Computed values

Pa₂Se₅ [C2/c] | r²SCAN+rVV10 | mean Bader charge (Pa) 2.15 e | mean Bader charge (Se) -0.86 e
o-ZrRuP | r2SCAN | mean Bader charge (Zr) 1.62 e | mean Bader charge (Ru) -0.57 e | mean Bader charge (P) -1.05 e
Cs₃U₃NpS₈ [R-3m] | r²SCAN+rVV10 | mean Bader charge (Cs) 0.80 e | mean Bader charge (U) 1.99 e | mean Bader charge (Np) 1.88 e | mean Bader charge (S) -1.28 e
YScSi₄CN₆ [P6₃mc] | r2SCAN | mean Bader charge (Y) 2.13 e | mean Bader charge (Sc) 2.05 e | mean Bader charge (Si) 3.12 e | mean Bader charge (C) -2.98 e | mean Bader charge (N) -2.28 e
CsHf2(PO4)3 [R-3c] | r2SCAN | mean Bader charge (Cs) 0.91 e | mean Bader charge (Hf) 2.86 e | mean Bader charge (P) 3.91 e | mean Bader charge (O) -1.53 e
CrCo₂Os [Cmcm] | r2SCAN | mean Bader charge (Cr) 0.84 e | mean Bader charge (Co) -0.07 e | mean Bader charge (Os) -0.70 e
Y₆Co₂Ir [C2/m] | r2SCAN | mean Bader charge (Y) 1.18 e | mean Bader charge (Co) -1.86 e | mean Bader charge (Ir) -3.07 e
CaCo2Ga [P63/mmc] | r2SCAN | mean Bader charge (Ca) 1.38 e | mean Bader charge (Co) -0.54 e | mean Bader charge (Ga) -0.31 e
VFeNi₂ [P4/mmm] | r2SCAN | mean Bader charge (V) 1.03 e | mean Bader charge (Fe) -0.01 e | mean Bader charge (Ni) -0.51 e
ScRuPdSn [F-43m] | r2SCAN | mean Bader charge (Sc) 1.56 e | mean Bader charge (Ru) -1.03 e | mean Bader charge (Pd) -0.85 e | mean Bader charge (Sn) 0.31 e
TiNbCo [Cmcm] | r2SCAN | mean Bader charge (Ti) 1.12 e | mean Bader charge (Nb) -0.02 e | mean Bader charge (Co) -1.10 e
Rb2HfSb2O6 [C2/m] | r²SCAN+rVV10 | mean Bader charge (Rb) 0.83 e | mean Bader charge (Hf) 2.77 e | mean Bader charge (Sb) 1.81 e | mean Bader charge (O) -1.34 e